Calculated properties

Task: estimate the r²SCAN result for a Ga atom (bonded to 4 O; 3.55 Å from the defect) at an O vacancy holding one H (charge -1; as H on metal; the missing O was bonded to 2 In and 1 Ga; nearest metals Ga at 2.0 Å, In at 2.6 Å, In at 2.9 Å, Ga at 2.9 Å and Zn at 3.3 Å) in a-InGaZnO₄ (low density, 5.53 g/cc) (remark: not checked against measurements; a learned potential made the glass; metals trap two of the electrons, and in HSE06 such forms are almost never as stable as charge +1; without the cell's charged background, about 0.2 eV higher per unit of positive charge; with the core hole its sign may differ).
Answer: Ga 1s binding energy shift without final-state effects, relative to the Ga average in the defect-free film -0.13 eV and initial-state chemical shift of the Ga 1s XPS binding energy from the same atom's defect-free value 0.06 eV

Task: estimate the r²SCAN result for a Ga atom (bonded to 4 O; 3.76 Å from the defect) at an O vacancy (charge 0; the missing O was bonded to 3 Ga; nearest metals Ga at 1.6 Å, Ga at 1.6 Å, Ga at 1.9 Å, Ga at 3.4 Å and Ga at 3.5 Å) in Ga₂O₃ with an amorphous structure (remark: not checked against measurements; a learned potential made the glass; with the core hole its sign may differ).
Answer: Ga 1s binding energy shift without final-state effects, relative to the Ga average in the defect-free film 0.41 eV and initial-state chemical shift of the Ga 1s XPS binding energy from the same atom's defect-free value 0.02 eV